Calculated properties

When AgZn2GaS4 in I-42m, no. 121 (temperature: 300) is calculated with Boltzmann equation in the hybrid HSE06, the mean lattice thermal conductivity at 300 K by the Boltzmann equation in HSE06 is 5.69 W/(m K), the lattice thermal conductivity in its worst direction at 300 K by the Boltzmann equation in HSE06 is 5.31 W/(m K), the ratio of the best direction's lattice thermal conductivity to the worst's at 300 K by the Boltzmann equation in HSE06 is 1.11, the mean width of the phonons, as a share of their frequency, at 300 K by the Boltzmann equation in HSE06 is 1.80 % and the share of the lattice thermal conductivity that is tunnelling between modes at 300 K by the Boltzmann equation in HSE06 is 2.00 %.
We ran Boltzmann equation in the hybrid HSE06 on stannite-type CuZn2InS4 (temperature: 300) and found that its mean lattice thermal conductivity at 300 K by the Boltzmann equation in HSE06 is 13.46 W/(m K), its lattice thermal conductivity in its worst direction at 300 K by the Boltzmann equation in HSE06 is 13.38 W/(m K), its ratio of the best direction's lattice thermal conductivity to the worst's at 300 K by the Boltzmann equation in HSE06 is 1.02, its mean width of the phonons, as a share of their frequency, at 300 K by the Boltzmann equation in HSE06 is 1.90 % and its share of the lattice thermal conductivity that is tunnelling between modes at 300 K by the Boltzmann equation in HSE06 is 1.00 %.
When Cd6PtO8 in Fm-3m, no. 225 (temperature: 300) is calculated with Boltzmann equation in the hybrid HSE06, the mean lattice thermal conductivity at 300 K by the Boltzmann equation in HSE06 is 4.70 W/(m K), the lattice thermal conductivity in its worst direction at 300 K by the Boltzmann equation in HSE06 is 4.70 W/(m K), the ratio of the best direction's lattice thermal conductivity to the worst's at 300 K by the Boltzmann equation in HSE06 is 1.00, the mean width of the phonons, as a share of their frequency, at 300 K by the Boltzmann equation in HSE06 is 4.11 % and the share of the lattice thermal conductivity that is tunnelling between modes at 300 K by the Boltzmann equation in HSE06 is 8.46 %.
When orthorhombic YF3 in Pnma, no. 62 (temperature: 300) is calculated with Boltzmann equation in the hybrid HSE06 (remark: relaxed again to a c axis 6% longer than its try's), the mean lattice thermal conductivity at 300 K by the Boltzmann equation in HSE06 is 4.02 W/(m K), the lattice thermal conductivity in its worst direction at 300 K by the Boltzmann equation in HSE06 is 2.86 W/(m K), the ratio of the best direction's lattice thermal conductivity to the worst's at 300 K by the Boltzmann equation in HSE06 is 1.73, the mean width of the phonons, as a share of their frequency, at 300 K by the Boltzmann equation in HSE06 is 3.20 % and the share of the lattice thermal conductivity that is tunnelling between modes at 300 K by the Boltzmann equation in HSE06 is 12.95 %.
When LaMoO3 in Pnma, no. 62 (temperature: 300) is calculated with Boltzmann equation in the hybrid HSE06 (remark: without scattering by spins), the mean lattice thermal conductivity at 300 K by the Boltzmann equation in HSE06 is 5.21 W/(m K), the lattice thermal conductivity in its worst direction at 300 K by the Boltzmann equation in HSE06 is 4.85 W/(m K) and the ratio of the best direction's lattice thermal conductivity to the worst's at 300 K by the Boltzmann equation in HSE06 is 1.14.
We ran Boltzmann equation in the hybrid HSE06 on BaZr2O5 in C2/m, no. 12 (temperature: 300) and found that its mean lattice thermal conductivity at 300 K by the Boltzmann equation in HSE06 is 1.63 W/(m K), its lattice thermal conductivity in its worst direction at 300 K by the Boltzmann equation in HSE06 is 1.17 W/(m K), its ratio of the best direction's lattice thermal conductivity to the worst's at 300 K by the Boltzmann equation in HSE06 is 1.88, its mean width of the phonons, as a share of their frequency, at 300 K by the Boltzmann equation in HSE06 is 5.90 % and its share of the lattice thermal conductivity that is tunnelling between modes at 300 K by the Boltzmann equation in HSE06 is 40.20 %.
When beta-Ga2Se3 in Cc (temperature: 300) is calculated with Boltzmann equation in the hybrid HSE06, the mean lattice thermal conductivity at 300 K by the Boltzmann equation in HSE06 is 5.16 W/(m K), the lattice thermal conductivity in its worst direction at 300 K by the Boltzmann equation in HSE06 is 4.37 W/(m K), the ratio of the best direction's lattice thermal conductivity to the worst's at 300 K by the Boltzmann equation in HSE06 is 1.45, the mean width of the phonons, as a share of their frequency, at 300 K by the Boltzmann equation in HSE06 is 1.00 % and the share of the lattice thermal conductivity that is tunnelling between modes at 300 K by the Boltzmann equation in HSE06 is 2.00 %. As measured, Ga2Se3 (defect zinc blende, F-43m) has a thermal conductivity of 0.51 W/(m K) (lattice part).
We ran Boltzmann equation in the hybrid HSE06 on AgGaTe2 in I-42d, no. 122 (temperature: 300) and found that its mean lattice thermal conductivity at 300 K by the Boltzmann equation in HSE06 is 2.07 W/(m K), its lattice thermal conductivity in its worst direction at 300 K by the Boltzmann equation in HSE06 is 2.06 W/(m K), its ratio of the best direction's lattice thermal conductivity to the worst's at 300 K by the Boltzmann equation in HSE06 is 1.01, its mean width of the phonons, as a share of their frequency, at 300 K by the Boltzmann equation in HSE06 is 2.59 % and its share of the lattice thermal conductivity that is tunnelling between modes at 300 K by the Boltzmann equation in HSE06 is 3.97 %. In experiments on it, the thermal conductivity is 1 W/(m K) (chalcopyrite, 300 K).